First-principles data

compound, space group, system, functional, remark, result
magnesium zinc selenide (MgZn7Se8), F-43m, "hydrogen at the selenium position (H_Se), ordered alloy, 16e site, 3 Zn + 1 Mg neighbours at a mean 2.47 Å, pure elements as reservoirs", hybrid DFT (HSE06), not checked against measurements, formation energy with the Fermi level at midgap 2.71 eV; favored charge state for the Fermi level at the gap center 1 e; charge-state +1 formation energy (EF at the VB maximum) 1.46 eV; charge-state -1 formation energy (EF at the VB maximum) 5.67 eV
clean Ir(111), -, "band of the umbrella of CH3 bonded to N (mixed with the antisymmetric deformation of CH3 bonded to N; 7 modes per cell) at the reacting site after the step Hf(NMe2)4 → Hf(NMe2)3* + NMe2*, cell area 1.0 nm²", rev-vdW-DF2, such values missed their lab check in r2SCAN+rVV10; the product may have lower forms, mean harmonic wavenumber weighted by IR intensity 1392 cm⁻¹
HfZrO4, Pc, "La on Zr's site next to Y on Zr's site, polar orthorhombic phase, Hf and Zr in alternate (001) planes, charge -1, spin 1/2, about C1 symmetry, nucleus: O with 1 Zr at 2.12 Å, 2 Hf at 2.13 to 2.24 Å and 1 La at 2.44 Å, 4.64 Å from the atom with the most spin", hybrid DFT (HSE06), this charge is never the stable one, "¹⁷O hyperfine coupling (Axx + Ayy + Azz)/3 -3.81 MHz; axial component of the ¹⁷O hyperfine tensor, (A∥ − A_iso)/2 -2.90 MHz; ¹⁷O quadrupolar coupling constant CQ -1.58 MHz; η 0.77; spin density integrated over the atom's Voronoi cell 0.016 electrons; integrated s spin density inside the atomic PAW sphere 0.001 electrons"
elementary step SiH(CH3)3* + * → Si(CH3)3* + H* on Ni(111), -, -, harmonic transition-state theory on RPBE//rev-vdW-DF2, "the path may rise further; it probably has a faster way to split; only an estimate, as no saddle converged", "lg(k_rev/s⁻¹) at 300 °C, site-normalised, unit coverages 4.2; log10 of the reactive sticking probability at 300 °C -9.7"
the reaction Al(C2H5)Cl* → Al(C2H5)* + Cl* on Al/Cu-terminated η2-CuAl(001) (axes b < c < a), -, -, harmonic transition-state theory on optB88-vdW//rev-vdW-DF2, the same calculation in rev-vdW-DF2 missed its lab check on barriers, "log10 k_fwd (s⁻¹) at 200 °C 6.9; log10 k_fwd (s⁻¹) at 300 °C 7.9; log10 k_fwd (s⁻¹) at 400 °C 8.6; lg(k_rev/s⁻¹) at 300 °C, site-normalised, unit coverages 8.0"
B-Nb2O5, C2/c, "Hf on Nb's site, in the growth that favours it most, with chemical potentials relative to the elements of -9.21 eV for Hf and -7.36 eV for Nb", r2SCAN with HSE06 band edges, not checked against measurements, charge-state +1 formation energy (EF at the VB maximum) 0.86 eV
gallium nitride (GaN), -, "boron-cadmium pair (B_Ga–Cd_Ga), q = -1", DFT (r2SCAN), -, Bader charge of one N atom 1.1 Å from the defect center -1.75 e; mean Bader charge on 2 N atoms at 2.3 Å from the defect centre -1.71 e; mean Bader charge on 2 Ga atoms at 2.7 Å from the defect centre 1.60 e; mean Bader charge on 2 N atoms at 2.7 Å from the defect centre -1.59 e; Bader charge of one N atom 3.1 Å from the defect center -1.72 e; Bader charge of one Ga atom 3.5 Å from the defect center 1.60 e
glassy GeO2, -, "reaction Ge-O + HBr → Ge-Br + H-O of one molecule with one Ge-O bond, at the activated complex for one 1.74 Å bond taken because it yields a low product, the attacked Ge being bonded to 4 O and the leaving O to 2 Ge at an angle of 136° to that bond", r2SCAN+rVV10, a learned potential made the glass; the attacked bond doesn't fully break, imaginary frequency ν‡ with the rest of the glass network frozen 348 cm⁻¹; Ge(attacked)–O(leaving) distance 1.83 angstrom; distance between the attacked Ge and the Br of the molecule 2.97 angstrom; r(Br_mol···H_transferred) 1.74 angstrom; r(leaving O···transferred H) 1.19 angstrom
restructured variant of non-crystalline Si3N4 carrying both NH and F, -, "one impact of a neutral 25 eV Br atom, normal incidence, aim point 0.1 Å from the highest-lying Si, line–atom distances 0.69 Å (F, 0.6 Å above top) and 0.10 Å (Si, 0.8 Å below top), 0 K slab, depth = distance below the highest host atom, negative when above", r2SCAN molecular dynamics, "one trajectory, not a mean; a learned potential made the glass", distance from the impinging particle to its closest neighbor after 1.2 fs of simulation time 3.40 angstrom; distance from the impinging particle to its closest neighbor after 9.3 fs of simulation time 2.78 angstrom; distance from the impinging particle to its closest neighbor after 17.4 fs of simulation time 2.18 angstrom; distance from the impinging particle to its closest neighbor after 25.5 fs of simulation time 1.71 angstrom; distance from the impinging particle to its closest neighbor after 29.2 fs of simulation time 1.65 angstrom; distance from the impinging particle to its closest neighbor after 35.3 fs of simulation time 1.83 angstrom
ZrB2, P6/mmm, "Li migration by the vacancy mechanism, on Zr's site, paired with a vacancy of Zr", PBEsol on r2SCAN geometries, "not checked against measurements; may not be converged with the cell's size; a lower, disordered structure isn't counted", "Eb(solute–vacancy), with Eb > 0 for attraction -0.50 eV"
gas-phase dissociation Ti(NCO)(NMe2)3⁻ → Ti(NCO)(NMe2)2⁻ + NMe2, -, -, ωB97M-V//ωB97X-D3(BJ), not checked against measurements, ΔE of dissociation at 0 K 3.55 eV
diamond cubic Si, Fd-3m, "Se on Si's site next to interstitial Ni, in its lowest form at each charge", DFT (r2SCAN), -, "V_rel (q = +1, EF = VBM) 10.3 Å^3; relaxation volume ΔV_rel of the +1 charge state, Fermi energy at the conduction band edge 7.4 Å^3; lowest (most negative or least positive) strain derivative of the formation energy among defect orientations, (001) biaxial tension, charge state +1, Fermi level at the valence band maximum -102 meV/%; maximum dE_f/dε over defect orientations for biaxial tensile strain in the (001) plane, q = +1, EF at the VBM -32 meV/%; dE_f/dε for uniaxial stress ∥ [110] (ε > 0 in tension, q = +1, EF = E_VBM, min. over orientations) -53 meV/%; upper limit over orientations of the formation energy vs. tensile strain slope, uniaxial stress along [110], charge +1, Fermi energy at the valence band edge 1 meV/%"
gaseous Ni((CH3)3CNH)(acac), -, acac: acetylacetonate, ωB97M-V//ωB97X-D3(BJ), -, ground-state spin multiplicity 3
monoclinic HfO2, P2_1/c, "sulfur-vacancy pair (S_O–Vac_O), O sites with 3 Hf ligands, mean bond length 2.08 Å, and 3 Hf ligands, mean bond length 2.08 Å, net spin moment 0 μB when the charge is 0 and 1 μB when it is -1, metastable geometry at charge 0", DFT (r2SCAN), one charge is never the lowest (negative U); this method missed its lab check, ε(0/-1) − Ev 4.51 eV; Ec − ε(0/-1) 0.08 eV
Zn_6 adsorbed on F-covered α-cristobalite SiO2(101) (4.9 F/nm²), -, "lowest-lying isomer found, unreacted with the support", DFT (PBEsol), "the same calculation in r2SCAN+rVV10 missed its lab check; a larger cell may hold a lower, longer shape", "average adatom–adatom binding energy per atom of the cluster, isolated-adatom reference (positive = attractive) 0.38 eV; binding energy of one atom to the rest of the adsorbed cluster, relative to an isolated adatom (positive if bound) 0.46 eV; formation energy per metal atom (reference: bulk metal) 1.17 eV; Eb = (E_slab + n E_atom − E_cluster/slab)/n 0.41 eV; energy cost of dividing into two surface-bound clusters with 4 and 2 atoms 0.68 eV; energy cost of dividing into two surface-bound clusters with 3 and 3 atoms 1.22 eV"
BN, F-43m, "C on B's site next to interstitial H, charge 0, C3v symmetry", HSE06 at r2SCAN's lattice, -, C-H bond distance at the defect site 1.074 angstrom